formula & space group & functional & remark & result \\
\hline
rhombohedral SrVF$_6$ & R$\bar{3}$m, #166 & DFT (r2SCAN) & doubtful & average electron effective mass 7.94 mₑ \\
La2CrRu3P4 & P-4m2 & optB88-vdW & - & net magnetic moment μ 0.27 Bohr magnetons per atom \\